## orthorhombic KMg$_2$InSe$_2$S$_2$ in Fmm2
HSE06 results
calculated energy gap: 2.92 eV

## hexagonal Ca$_3$BBiO$_3$ in P6$_3$/mmc
r2SCAN results
directionally averaged hole effective mass (harmonic mean): 0.540 m₀

## rocksalt InSe, +1% uniaxial strain along [001]
rev-vdW-DF2 results
min. optical phonon freq. at Γ (imag. as negative): 82.14 1/cm

## orthorhombic Ag$_2$CuSn in Amm2
r2SCAN results
density of electronic states g(E) within roughly 0.2 eV on either side of the Fermi level: 0.268 states/eV per atom